DFT results

r²SCAN shifted to the HSE06 gap with spin–orbit coupling run on W2MoSe4S2 [P3m1] finished: RI at 589 nm (polarization ⊥ c) = 4.63, RI at 589 nm (along c) = 3.17
r²SCAN+rVV10 shifted to the HSE06 gap run on C9H10O4 [P1] finished: index of refraction at 37° to the a-axis for a wavelength of 589 nm = 1.52, principal refractive index at 589 nm (24° from b) = 1.82, refractive index n for 589 nm light polarised at 20° to the c axis = 2.05
r²SCAN shifted to the HSE06 gap with spin–orbit coupling run on CsRbAgBi [Ama2] finished: real part of the refractive index for E ∥ a at 589 nm = 3.77, RI at 589 nm (along b) = 4.19, RI at 589 nm (along c) = 2.79
r²SCAN+U shifted to the HSE06 gap run on MgNiO2 [I41/amd] finished: RI at 589 nm (polarization ⊥ c) = 1.99, RI at 589 nm (along c) = 1.92
r²SCAN shifted to the HSE06 gap run on BaCa2ZnF8 [P-1] finished: index of refraction at 25° to the a-axis for a wavelength of 589 nm = 1.48, principal refractive index at 589 nm (28° from b) = 1.48, refractive index n for 589 nm light polarised at 15° to the c axis = 1.49
r²SCAN shifted to the HSE06 gap run on ZnGaPS [R3m] finished: RI at 589 nm (polarization ⊥ c) = 2.83, RI at 589 nm (along c) = 2.76
r²SCAN+U shifted to the HSE06 gap run on CaLaMnNbO6 [Pc] finished: index of refraction at 17° to the a-axis for a wavelength of 589 nm = 2.06, RI at 589 nm (along b) = 2.10, refractive index n for 589 nm light polarised at 56° to the c axis = 2.14
r²SCAN+rVV10 shifted to the HSE06 gap run on C5H7CdCl2NO2 [P212121] finished: real part of the refractive index for E ∥ a at 589 nm = 1.60, RI at 589 nm (along b) = 1.81, RI at 589 nm (along c) = 1.90
r²SCAN+rVV10 shifted to the HSE06 gap run on Cs3Ru2Cl9 [P63/mmc] finished: RI at 589 nm (polarization ⊥ c) = 1.83, RI at 589 nm (along c) = 2.22
r²SCAN shifted to the HSE06 gap run on TlGd2CuS4 [Cmcm] finished: real part of the refractive index for E ∥ a at 589 nm = 2.79, RI at 589 nm (along b) = 2.76, RI at 589 nm (along c) = 2.85
r²SCAN+rVV10 shifted to the HSE06 gap run on LiSrPuCl6 [P-31c] finished: RI at 589 nm (polarization ⊥ c) = 1.69, RI at 589 nm (along c) = 1.67
r²SCAN shifted to the HSE06 gap run on Y2VO4(PO4) [I-4m2] finished: RI at 589 nm (polarization ⊥ c) = 1.87, RI at 589 nm (along c) = 2.01